Computed values

Formula	Space group	System	Functional	Remark	Result
cubic Ni<sub>3</sub>Si (trinickel silicide)	Pm-3m, cubic	tungsten diffusing by the vacancy mechanism, on Ni's site, paired with a vacancy of Ni	RPBE on r2SCAN geometries	not checked against measurements; an upper bound; activation energies built on it missed their lab check	barrier to long-range 3D migration 0.82 eV; highest saddle-point energy for solute jumps, relative to the most stable solute–vacancy pair 0.73 eV
cubic RuAl (ruthenium aluminide)	Pm-3m, cubic	rhenium diffusing by the vacancy mechanism, on Al's site, paired with a vacancy of Al	r²SCAN	not checked against measurements; activation energies built on it missed their lab check	barrier to long-range 3D migration 4.87 eV; highest saddle-point energy for solute jumps, relative to the most stable solute–vacancy pair 4.87 eV
RuTi	Pm-3m	Cd migration by the vacancy mechanism, on Ti's site, paired with a vacancy of Ti	PBEsol on r2SCAN geometries	not checked against measurements; an upper bound; activation energies built on it missed their lab check	barrier to long-range 3D migration 2.58 eV; highest saddle-point energy for solute jumps, relative to the most stable solute–vacancy pair 2.33 eV
hexagonal NbSi<sub>2</sub> (niobium disilicide)	P6<sub>2</sub>22, hexagonal	nickel diffusing by the vacancy mechanism, on Si's site, paired with a vacancy of Si	PBEsol on r2SCAN geometries	not checked against measurements; activation energies built on it missed their lab check	migration energy along [001] 0.76 eV; upper-bound activation energy for migration in three dimensions 1.00 eV; highest saddle-point energy for solute jumps, relative to the most stable solute–vacancy pair 0.76 eV
tetragonal Nb<sub>4</sub>N<sub>3</sub>	I4/mmm, tetragonal	molybdenum interstitial migration	HSE06 on r2SCAN geometries	not checked against measurements; a lower path may be missing; a hybrid on so coarse a k-mesh is unreliable in a metal	barrier to long-range 3D migration 2.50 eV
hexagonal ZrB<sub>2</sub> (zirconium diboride)	P6/mmm, hexagonal	platinum interstitial migration	optB86b-vdW on r2SCAN geometries	not checked against measurements; a lower path may be missing	barrier to migration parallel to the (001) plane 4.33 eV; upper-bound activation energy for migration in three dimensions 4.34 eV; migration barrier for purely interstitial diffusion, without occupying a host lattice site 0.40 eV
orthorhombic ZrSi<sub>2</sub> (zirconium disilicide)	Cmcm, orthorhombic	tantalum interstitial migration, axes c < a < b	PBEsol on r2SCAN geometries	not checked against measurements	migration energy along [100] 1.83 eV; barrier to migration parallel to the (010) plane 1.89 eV; upper-bound activation energy for migration in three dimensions 5.07 eV; formation energy of the highest transition state for Ta migration, referenced to bulk Ta 4.79 eV
diffusion of the pair of substitutional Ta and a vacancy on Si sites in bulk C11b WSi2	-	-	GGA-PBEsol	not checked against measurements	migration barrier E<sub>m</sub> 1.40 eV
NbB2	P6/mmm	Li migration by the vacancy mechanism, on Nb's site, paired with a vacancy of Nb	PBEsol on r2SCAN geometries	not checked against measurements; activation energies built on it missed their lab check	barrier to migration parallel to the (001) plane 6.16 eV; upper-bound activation energy for migration in three dimensions 8.88 eV; highest saddle-point energy for solute jumps, relative to the most stable solute–vacancy pair 2.02 eV
hexagonal HfB<sub>2</sub> (hafnium diboride)	P6/mmm, hexagonal	magnesium interstitial migration	PBEsol on r2SCAN geometries	not checked against measurements	barrier to migration parallel to the (001) plane 2.28 eV; barrier to long-range 3D migration 2.92 eV; ΔE (true interstitial − most stable form, on a host atom's site) 1.75 eV; migration barrier for purely interstitial diffusion, without occupying a host lattice site 0.52 eV
anatase (titanium dioxide)	-	nickel interstitial migration, path: the lowest for long-range travel, charge +2	HSE	not checked against measurements	diffusion barrier 0.65 eV
cubic TaC (tantalum carbide)	Fm-3m, cubic	gallium diffusing by the vacancy mechanism, on C's site, paired with a vacancy of C	r²SCAN	not checked against measurements; activation energies built on it missed their lab check	barrier to long-range 3D migration 3.44 eV; highest saddle-point energy for solute jumps, relative to the most stable solute–vacancy pair 3.44 eV
diffusion of the O interstitial or interstitialcy along the (11-22) twin boundary in WC-type TaN	-	-	r²SCAN	not checked against measurements	migration barrier along [1-100] 2.54 eV; migration barrier along [11-2-3] 0.49 eV; migration barrier along the easiest direction, referenced to bulk -3.77 eV; migration barrier in the easiest direction minus the bulk's, plus the segregation energy -7.64 eV
cubic Mo<sub>3</sub>Si (trimolybdenum silicide)	Pm-3n, cubic	bismuth diffusing by the vacancy mechanism, on Mo's site, paired with a vacancy of Mo	PBEsol on r2SCAN geometries	not checked against measurements; an upper bound; activation energies built on it missed their lab check	migration energy along [010] 3.71 eV; upper-bound activation energy for migration in three dimensions 3.78 eV; highest saddle-point energy for solute jumps, relative to the most stable solute–vacancy pair 2.17 eV
orthorhombic TiSi<sub>2</sub> (titanium disilicide)	Cmcm, orthorhombic	antimony interstitial migration, axes a < c < b	optB86b-vdW on r2SCAN geometries	not checked against measurements	migration energy along [001] 2.35 eV; barrier to migration parallel to the (010) plane 2.47 eV; upper-bound activation energy for migration in three dimensions 3.74 eV; formation energy of the highest transition state for Sb migration, referenced to bulk Sb 8.40 eV
PtAl2	Fm-3m	Zr migration by the vacancy mechanism, on Al's site, paired with a vacancy of Al	RPBE on r2SCAN geometries	not checked against measurements; activation energies built on it missed their lab check	barrier to long-range 3D migration 0.91 eV; highest saddle-point energy for solute jumps, relative to the most stable solute–vacancy pair 0.60 eV
Mo2C	Pbcn	Pd migration by the interstitial mechanism, axes a < c < b	PBEsol on r2SCAN geometries	not checked against measurements	migration energy along [001] 0.87 eV; barrier to long-range 3D migration 1.91 eV; formation energy of the highest transition state for Pd migration, referenced to bulk Pd 6.20 eV
diffusion of the pair of substitutional S and a vacancy on Ni sites along the coincidence interface of NiAl(110) with N-terminated wurtzite AlN(000-1)	-	matched at 8:11 surface cells, rotated by 12.4°, AlN strained by 3.7% and -2.7%	GGA-PBEsol	the same calculation in r2SCAN missed its lab check; an idealized interface; a path might leave an antisite behind; a lower path may exist	migration barrier along [001] 3.41 eV; migration barrier along [1-10] 2.48 eV; migration barrier along the easiest direction, referenced to bulk -0.22 eV; migration barrier in the easiest direction minus the bulk's, plus the segregation energy -3.54 eV
trigonal V<sub>2</sub>N (divanadium nitride)	P-31m, trigonal	iron diffusing by the vacancy mechanism, on V's site, paired with a vacancy of V	PBEsol on r2SCAN geometries	not checked against measurements; activation energies built on it missed their lab check	barrier to migration parallel to the (001) plane 2.54 eV; upper-bound activation energy for migration in three dimensions 2.78 eV; highest saddle-point energy for solute jumps, relative to the most stable solute–vacancy pair 2.19 eV
rhombohedral lanthanum aluminate	-	vacancy-assisted diffusion of substitutional fluorine on oxygen sites, path: the lowest for long-range travel, charge +3	r²SCAN	the pair may not be bound; an unconfirmed saddle; not checked against measurements	diffusion barrier 0.72 eV
MoC	P-6m2	Si migration by the vacancy mechanism, on Mo's site, paired with a vacancy of Mo	RPBE on r2SCAN geometries	not checked against measurements; activation energies built on it missed their lab check	barrier to migration parallel to the (001) plane 2.77 eV; upper-bound activation energy for migration in three dimensions 3.30 eV; highest saddle-point energy for solute jumps, relative to the most stable solute–vacancy pair 0.63 eV
diffusion of the pair of substitutional Zn and a vacancy on Al sites along the Σ3 (112)[1-10] symmetric tilt grain boundary in L12 Al3Sc	-	-	RPBE	not checked against measurements	migration barrier along [1-10] 0.96 eV; migration barrier along [11-1] 0.85 eV; migration barrier along the easiest direction, referenced to bulk -0.08 eV; migration barrier in the easiest direction minus the bulk's, plus the segregation energy -0.31 eV
tetragonal Ta (tantalum)	P4<sub>2</sub>/mnm, tetragonal	iridium interstitial migration	RPBE on r2SCAN geometries	not checked against measurements; activation energies built on it missed their lab check	migration energy along [001] 0.85 eV; barrier to long-range 3D migration 1.18 eV
hexagonal Zr (zirconium)	P6<sub>3</sub>/mmc, hexagonal	yttrium diffusing by the vacancy mechanism, on Zr's site, paired with a vacancy of Zr	RPBE on r2SCAN geometries	not checked against measurements	barrier to migration parallel to the (001) plane 0.68 eV; upper-bound activation energy for migration in three dimensions 0.72 eV; highest saddle-point energy for solute jumps, relative to the most stable solute–vacancy pair 0.41 eV; E<sub>b</sub>(solute–vacancy), with E<sub>b</sub> > 0 for attraction 0.14 eV